According to HISS + transition-state theory with r2SCAN prefactors, O-vacancy defect in low-density a-InGaZnO$_4$ (5.24 g cm⁻³) (realization no. 4 of the 168-atom cell) (remark: a learned potential made the glass; not checked against measurements) has a log D (base 10, D in cm²/s) at 100 °C with E$_F$ pinned at the CBM and trapping in the 0 charge state of -28.9, a log D (base 10, D in cm²/s) at 200 °C with E$_F$ pinned at the CBM and trapping in the 0 charge state of -22.9, a log D (base 10, D in cm²/s) at 300 °C with E$_F$ pinned at the CBM and trapping in the 0 charge state of -19.2 and a log D (base 10, D in cm²/s) at 400 °C with E$_F$ pinned at the CBM and trapping in the 0 charge state of -16.7.

At the DD-PBE0 + transition-state theory with r2SCAN prefactors level, interstitial H in amorphous Ga2O3 (mean over samples) (remark: a learned potential made the glass; the activation energy is too high, to judge by measurements) shows a log D (base 10, D in cm²/s) at 100 °C with E$_F$ pinned at the CBM and trapping in the -1 charge state of -33.9, a log D (base 10, D in cm²/s) at 200 °C with E$_F$ pinned at the CBM and trapping in the -1 charge state of -27.0, a log D (base 10, D in cm²/s) at 300 °C with E$_F$ pinned at the CBM and trapping in the -1 charge state of -22.4 and a log D (base 10, D in cm²/s) at 400 °C with E$_F$ pinned at the CBM and trapping in the -1 charge state of -19.3.